When the N_O defect in a-In-Ga-Zn-O with a cation ratio of In:Ga:Zn = 3:1:1 (3-fold O site, pre-defect bonds to In of 2.09/2.12/2.15 Å) is calculated with DD-PBE0 (remark: a learned potential made the glass; not checked against measurements, and a related check on crystals missed; one site in one model), the energy of the oxygen vacancy filling reaction with half a molecule of N2 (defect charge +2 unfilled and -1 filled, Fermi level at the conduction band minimum, negative if favoured) is 0.91 eV. We ran r²SCAN on an O atom (bonded to 3 Ga; 3.64 Å from the defect) at interstitial H (charge -1; as a hydroxyl; nearest metals Ga at 2.4 Å, Ga at 2.7 Å, Ga at 2.8 Å, Ga at 2.9 Å and Ga at 3.1 Å) in am-Ga2O3 (remark: not checked against measurements; a learned potential made the glass; metals trap two of the electrons, and in HSE06 such forms are almost never as stable as charge +1; without the cell's charged background, about 0.2 eV higher per unit of positive charge; with the core hole its sign may differ) and found that its initial-state chemical shift of the O 1s binding energy from its mean in the defect-free film is 0.29 eV and its initial-state chemical shift of the O 1s XPS binding energy from the same atom's defect-free value is 0.15 eV. When the reaction CH2CCHCH* + O* → CHCHCCH* + OH* on Rh(111) is calculated with r2SCAN+rVV10//rev-vdW-DF2 (remark: the same calculation in rev-vdW-DF2 missed its lab check; the slab's lower magnetic state isn't used), the E_TS − E_IS, with the reactants adsorbed separately as the initial state is 1.53 eV. When the reaction O-H* + HfCl4 → O-HfCl3* + HCl on 4H-SiC(0001), with one OH on each top Si atom (0.98 nm² cell) is calculated with optB88-vdW//r2SCAN+rVV10 (remark: r2SCAN+rVV10 missed its lab check on barriers; an unconfirmed saddle; on the hexagonally stacked one of this polytype's two terraces), the energy barrier with respect to the adsorbed state is 0.26 eV and the TS energy relative to separated reactants is -0.80 eV. When a Cl atom (bonded to Si; one of 3 alike) of intact adsorbed Si2Cl6 on HfO2(-111) (monoclinic, hydroxylated, 2.3 terminal OH nm⁻² + 2.3 bridging OH nm⁻²) (coverage = 0.76/nm2) is calculated with HSE06 ΔSCF on r2SCAN+rVV10 geometries (remark: its lab check passed, but had no case like this; partly dissociated, with a bond stretched by over 18%; at best metastable, as a reacted form is lower), the Cl 2p3/2 binding energy (referenced to the vacuum level of the adsorbate-free surface, calibrated to one measured line) is 204.54 eV. When B on Te's site in α-GeTe in R3m (in the growth that favours it most, with chemical potentials relative to the elements of -0.02 eV for B and -0.08 eV for Te) is calculated with r2SCAN+rVV10 with HSE06 band edges (remark: not checked against measurements), the formation energy in the -3 charge state with the Fermi level at the valence band maximum is 3.32 eV and the E_form (E_F at midgap) is 2.24 eV. When the step in which adsorbed CHC(O)CHCC(C)CC and adsorbed O react to give adsorbed CCC(C)CCHC(C)O and adsorbed OH on Ru(10-11) is calculated with optB88-vdW//rev-vdW-DF2 (remark: not checked against measurements), the reaction energy relative to isolated adsorbed species, without coadsorbate interactions is 0.43 eV. We ran LAK with a full core hole on r2SCAN geometries on an O atom (neighbours Ga at 1.86 Å (which has 4 O), In at 2.13 Å (5 O), In at 2.21 Å (5 O); 2.43 Å from the defect) at an O vacancy (charge +2; the missing O was bonded to 3 In and 1 Ga; nearest metals In at 2.2 Å, Ga at 2.3 Å, In at 2.3 Å, In at 2.8 Å and Ga at 3.1 Å) in indium gallium oxide (amorphous, 3 In per 1 Ga) (remark: such values missed their lab check; a learned potential made the glass) and found that its O K-edge onset energy relative to that of the same atom in the defect-free cell is 0.09 eV and its O K-edge absorption centroid shift relative to the same atom without the defect is -0.03 eV. When the protolytic elimination of HF from NbF5 + HCl to form NbClF4 in the gas phase is calculated with transition-state theory with Eckart tunneling on PBE0-D3(BJ)//ωB97X-D3(BJ) (remark: the same calculation in ωB97M-V missed its lab check on rates), the base-10 logarithm of the limiting high-pressure rate constant k_∞ in cm³ molecule⁻¹ s⁻¹ at 100 °C is -16.7, the base-10 logarithm of the limiting high-pressure rate constant k_∞ in cm³ molecule⁻¹ s⁻¹ at 200 °C is -15.9, the base-10 logarithm of the limiting high-pressure rate constant k_∞ in cm³ molecule⁻¹ s⁻¹ at 300 °C is -15.3 and the base-10 logarithm of the limiting high-pressure rate constant k_∞ in cm³ molecule⁻¹ s⁻¹ at 400 °C is -14.9. We ran r2SCAN+rVV10 on a C atom (in C6H14NSi; bonded to 2 H, N and C; one of 2 alike) of the adsorbed product of the step O-H* + SiMe3(NC4H8) → O-SiMe2(NC4H8)* + CH4 on α-cristobalite SiO2(101) with 4.9 single silanols per nm² (coverage 0.61 per nm²) (remark: the product may have lower forms) and found that its shortest C-H bond distance is 1.09 Å, its C-H bond length (max) is 1.10 Å, its bond length d(C-N) is 1.48 Å, its internuclear distance of the carbon-carbon bond is 1.53 Å and its vertical distance above the highest heavy atom of the adsorbate-free surface is 1.6 Å. When an O atom (bonded to 3 In; 3.63 Å from the defect) at interstitial H (charge +1; as a hydroxyl; nearest metals Ga at 2.5 Å, Ga at 2.6 Å, In at 2.7 Å, In at 2.8 Å and In at 2.9 Å) in indium gallium oxide (amorphous, 2 In per 1 Ga) is calculated with HSE06 on r2SCAN geometries (remark: such values missed their lab check; a learned potential made the glass), the NQCC C_Q for ¹⁷O is 4.64 MHz. We ran rev-vdW-DF2 with HSE06 band edges on fluorine on the oxygen site (F_O) in rhombohedral BaTiO3 (Δμ_i = 0 for all elements, relative to the elemental phases) (remark: not checked against measurements) and found that its E_form (E_F at midgap) is -1.79 eV and its stable charge state q at midgap E_F is 1 e. We ran ωB97M-V//ωB97X-D3(BJ) on the gas-phase dissociation GaF3(C2H4)⁺ (in loosely held pieces) → GaF3⁺ + C2H4 (remark: not checked against measurements) and found that its dissociation energy at 0 K is 4.07 eV. We ran ωB97X-D3(BJ) on the ligand-exchange reaction Co(acac)2(g) + AlH3(g) → CoH(acac)(g) + AlH2(acac)(g) (acac: acetylacetonate) and found that its distance between the Co and O atoms of the reacting bond in the first reactant is 1.95 Å, its Co-O Mayer BO (reacting bond, reactant 1) is 0.97, its Hirshfeld charge of Co in the first reactant is 0.43 e, its d(Al–H) of the reacting bond in the second reactant is 1.59 Å, its Mayer bond order (MBO) of the reactive Al–H bond in the second reactant is 0.95 and its Hirshfeld charge on Al in the second reactant is 0.49 e. We ran ωB97X-D3(BJ) on gaseous Hf(CF3)Cl3⁺ (doublet, rearranged, cation of: trichloro(trifluoromethyl)hafnium) and found that its hafnium–carbon distance is 2.446 Å and its minimum interatomic separation between Hf and Cl is 2.288 Å. When the transition state of the gas-phase reaction HfCpCl3 + cyclo[NHSiH2NHSiH2] → Hf(NHSiH2NHSiH2Cl)CpCl2 (singlet path; second reactant: a molecular model of a silazane ring of two Si; surface modeled: silicon nitride) is calculated with ωB97X-D3(BJ), the r(Si–Cl) for the bond being formed is 2.18 Å and the Mayer bond order (MBO) of the Si–Cl bond being formed is 0.81. We ran r2SCAN on r2SCAN+rVV10 geometries on a C atom (bonded to H and 2 C, and to Ru of the surface) of intact adsorbed acetylacetone (enol) on clean RuAl(110) slab (coverage = 1.00/nm2) and found that its ground-state q_Bader(C) is -0.03 e, its final-state Bader charge of C, including the core-hole charge is -1.21 e and its adsorbate Bader electron gain in the core-hole state (overstates charge transfer) is 0.79. We ran r2SCAN-D4//ωB97X-D3(BJ) on dissociative electron ionisation of an isolated AlHCl molecule into AlH⁺, atomic chlorine and 2 outgoing electrons (remark: not checked against measurements) and found that its thermochemical threshold E_th(0 K) is 12.00 eV. When the reaction Zr* + F* + C2H6(g) → Zr(C2H5)* + HF(g) at a top Zr atom (originally bonded to already come out onto the surface, 6.4 Å from its site, and has 6 F) on fluorinated m-ZrO2(-111), F areal density 18.0 × 10¹⁴ cm⁻² (with surface reconstruction, 1.33 nm² surface cell) is calculated with r2SCAN+rVV10 (remark: not checked against measurements; includes a rearrangement of the surface; the surface has many rebuilt forms, and lower ones may exist; the surface is metastable, as it has a lower form), the ligand-uptake reaction energy is 2.26 eV. We ran r²SCAN on Bi on Si's site in diamond cubic Si in Fd-3m (in its lowest form at each charge) and found that its relaxation volume of the defect with charge 0 is 13.8 Å3, its slope of the defect formation energy versus biaxial strain in the (001) plane (tensile positive) for charge state 0 is -105 meV/% and its strain derivative of the defect formation energy under uniaxial tension along [110], charge state 0 is -49 meV/%. When the gas-phase dissociative electron attachment e⁻ + MoCp2(OH)2 → MoCp(OH)2 + Cp⁻ is calculated with ωB97M-V//ωB97X-D3(BJ) (remark: not checked against measurements; a ground state's spin is unsure), the thermochemical threshold E_th(0 K) is 0.54 eV. We ran rev-vdW-DF2 on SiH3SiHSiH3 adsorbed on Si-terminated hexagonal MoSi2(10-11) (remark: some starts fell apart, so it may be short-lived) and found that its shortest Si_ads–Si_surf distance is 2.33 Å, its minimum bond length from adsorbed-species silicon to surface molybdenum is 2.82 Å, its minimum bond length from adsorbed-species hydrogen to surface molybdenum is 1.88 Å, its longest Si-H bond length in the adsorbate is 1.63 Å and its length of the longest Si-Si bond within the adsorbed species is 2.36 Å. When diamond-structure Si (Fd-3m) in which Sb replaces 0.463% of the atoms (N_Sb = 2.3×10²⁰ cm⁻³) (periodic dopants in the neutral charge state, lattice vectors of the r2SCAN-relaxed undoped host) is calculated with r²SCAN (remark: the same calculation in HSE06 missed its lab check), the change in the electron optical mass on including SOC (rigid bands of the undoped host filled with as many electrons) is 0.0 %. When the antiphase boundary on (110) in BN in F-43m (after sliding sideways from the ideal structure, repeated every 30 Å) is calculated with HSE06 on r2SCAN geometries (remark: not checked against measurements), the computed band-gap shrinkage is 1.282 eV, the valence-band offset relative to the perfect crystal (positive when the edge is higher) is 1.229 eV, the CBM shift relative to the perfect crystal is -0.053 eV and the computed bandgap of the fault-free crystal is 5.789 eV. When gaseous Mo(C4H6)(CO)2 (name: (butadiene)dicarbonylmolybdenum) is calculated with ωB97M-V//ωB97X-D3(BJ), the weight of Mo-centered 4d orbitals in the vertical-ionization hole orbital is 72 %, the weight of C-centered 2p orbitals in the vertical-ionization hole orbital is 12 %, the weight of O-centered 2p orbitals in the vertical-ionization hole orbital is 12 % and the r_rms (ionized orbital, vertical ionization) is 1.7 Å. We ran HSE06 ΔSCF on r2SCAN+rVV10 geometries on an N atom (in C2H6N; bonded to 2 C, and to Si of the surface) of the adsorbed product of the step SiMe3(NMe2) → SiMe3* + NMe2* on bare β-Si3N4(0001) (coverage 0.67 per nm²) (remark: not checked against measurements; the surface is metastable, as it has a lower form; the product may have lower forms) and found that its N 1s CLS (reference: N bonded to 2 C and 1 Si in gaseous TMSDMA) is 0.01 eV. When the reaction P=O + HF → P(F)-OH of one molecule with one P=O bond in BPSG dielectric containing three boron and two phosphorus atoms per 14 silicon atoms (represented by Si28B6P4O75) (at one 1.45 Å bond picked as typical, with the attacked P bonded to O at 1.45, O at 1.57, O at 1.57 and O at 1.58 Å, and the double bond's O to P at 1.45 Å, the 2nd of 2 such) is calculated with PBE0-D3(BJ) on r2SCAN+rVV10 geometries (remark: the glass is a bond-switching model), the computed Γ-point band gap of the cell before the molecule is introduced is 7.78 eV, the computed supercell band gap at Γ with the unreacted molecule nearby is 7.96 eV, the computed Γ-point band gap of the cell at the transition state is 7.86 eV and the computed band gap E_g of the simulation cell (Γ point, product) is 7.84 eV. When an O atom (neighbours Ga at 1.87 Å (which has 4 O), Zn at 1.96 Å (4 O), In at 2.17 Å (6 O), Zn at 2.24 Å (5 O)) in amorphous In-Ga-Zn oxide (In:Ga:Zn = 1:3:6) (defect-free, quenched sample 3, 1 eV broadening, energy scale calibrated to ZnO's measured peak) is calculated with r2SCAN with half a core hole (remark: such values missed their lab check; a learned potential made the glass), the O K-edge onset energy (σ = 0.25 Mb) is 532.04 eV, the spectral centroid E_c of the oxygen K-edge absorption in the range 528 to 548 eV is 539.04 eV, the O K-edge XAS peak position (1st of 2 peaks) is 534.7 eV and the E_peak (O K-edge XAS, 2nd of 2 peaks) is 539.1 eV. When the gas-phase formation of CuH and Al(CH3)2Cl from CuCl and AlH(CH3)2 via ligand exchange is calculated with transition-state theory with Eckart tunneling on PW6B95-D3(BJ)//ωB97X-D3(BJ) (remark: not checked against measurements; in ωB97M-V at 300 °C it's limited by collisions, so only an upper bound; overstated, as the saddle lies below the reactants; the pair may be trapped as a complex), the base-10 logarithm of the limiting high-pressure rate constant k_∞ in cm³ molecule⁻¹ s⁻¹ at 100 °C is -9.4, the base-10 logarithm of the limiting high-pressure rate constant k_∞ in cm³ molecule⁻¹ s⁻¹ at 200 °C is -9.4, the base-10 logarithm of the limiting high-pressure rate constant k_∞ in cm³ molecule⁻¹ s⁻¹ at 300 °C is -9.3 and the base-10 logarithm of the limiting high-pressure rate constant k_∞ in cm³ molecule⁻¹ s⁻¹ at 400 °C is -9.3. When Sb_Ga point defect in suspended monolayer GaTe is calculated with r2SCAN+rVV10 + SOC (remark: such values missed their lab check), the acceptor ionization energy (-/0) is 1.61 eV, the (-/0) CTL below the CBM is 0.10 eV, the ε(0/-1) vs. vacuum is -3.80 eV, the (2-/-) CTL above the VBM is 2.15 eV, the (2-/-) CTL below the CBM is -0.44 eV and the ε(-1/-2) vs. vacuum is -3.26 eV. We ran r2SCAN + defect scattering theory on tungsten on the niobium site (W_Nb) in Al3Nb in I4/mmm (D0_22 structure) (remark: not checked against measurements; only the initial slope, as a whole at.% may add far less; may not be converged with the cell's size; spin-orbit coupling would change it) and found that its average residual resistivity per at.% over crystal directions, dilute limit is 21.0 μΩ cm per at.%, its dρ_0,a/dc (c → 0) is 22.0 μΩ cm per at.% and its specific residual resistivity along the c axis (dilute limit) is 18.9 μΩ cm per at.%. When a surface Zn atom (bonded to 3 O, and to O of the adsorbate; 0.7 Å below the adsorbate-free surface's top heavy atom; one of 3 alike) beside reacted Si(OEt)4 (split into C6H15O3Si (on O and Zn) and C2H5O (on Zn)) on bare amorphous InGaZnO4 (coverage 0.86 per nm²) is calculated with PBEsol ΔSCF on r2SCAN+rVV10 geometries (remark: its lab check passed, but had no case like this; one small patch, and a learned potential made the glass; other products may be lower), the Zn 2p3/2 chemical shift referenced to the substrate's own Zn 2p3/2 line is 0.48 eV.